DFT results

- Au4Cu5Zn [C2/m], (100) surface, 13.4 Å film: PET-OMat-S (machine-learned potential) surface energy σ 1.14 J m-2
- Al3PAs2 [C2], (100) surface, 11.9 Å film: optPBE-vdW (remark: doubtful: it includes the strain energy of another functional's geometry) surface energy σ 0.95 J m-2
- RuAl8 [I4/mmm], (101) surface, 14.2 Å film: r2SCAN+SOC surface energy σ 1.19 J m-2
- (11-20) SrZn3 surface [R-3m, #166], 4.3 Å film: MACE-MPA-0 (machine-learned potential) surface energy σ 0.67 J m-2